DFT results

triclinic ScSeS(100) in #2 (11.2 Å thick film) was studied in r²SCAN (remark: doubtful: the k-mesh, or the interpolation on it, may be too coarse), where its electron affinity equals 4.17 eV. rhombohedral In₄P₃Sb(112̄0) in #160 (10.7 Å thick film) was studied in SCAN+rVV10, where its electron affinity equals 4.09 eV. orthorhombic Fr₂Te₃(110) in #36 (20.8 Å thick film) was studied in r²SCAN, where its electron affinity equals 3.10 eV. Within PBEsol+D3, a nanosheet of monoclinic Sn₂S₃Se in #8 (1 ML) (remark: doubtful) is found to have an electron affinity of 5.28 eV. Within PBEsol, tetragonal SnPb₃Se₄(100) in #139 (15.2 Å thick film) is found to have an electron affinity of 3.91 eV. Within HSE06, the (001) surface of LuInO3 in Pnma (10.8 Å film) is found to have an electron affinity of 3.62 eV. Within PBEsol, monoclinic Na₄RbI₅(010) in #12 (9.3 Å thick film) is found to have an electron affinity of 2.26 eV. Within HSE06, the (11-20) surface of InAl3As2Sb2 in R3m (6.4 Å film) is found to have an electron affinity of 4.67 eV. tetragonal CoCaF₄(001) in #88 (10.9 Å thick film) was studied in PBEsol+U, where its electron affinity equals 3.25 eV. tetragonal BiAlSr₂O₆(100) in #87 (11.1 Å thick film) was studied in r²SCAN, where its electron affinity equals 5.54 eV. Within r²SCAN, tetragonal AuAgFr₂Cl₆(100) in #139 (10.9 Å thick film) is found to have an electron affinity of 5.24 eV. Within rSCAN, a nanosheet of monoclinic VTeI in #11 (1 ML) is found to have an electron affinity of 4.56 eV. Within PBEsol, a sheet of Ca2MnI6 is found to have an electron affinity of 3.98 eV. Within r²SCAN, monoclinic VCoO₄(001) in #12 (11.8 Å thick film) is found to have an electron affinity of 5.58 eV. Within r²SCAN, anticotunnite lithium oxide(010) (6.2 Å thick film) is found to have an electron affinity of 1.00 eV. Within r2SCAN+D3(BJ), orthorhombic MgBa₃Ge₂(010) in #72 (7.7 Å thick film) is found to have an electron affinity of 1.62 eV.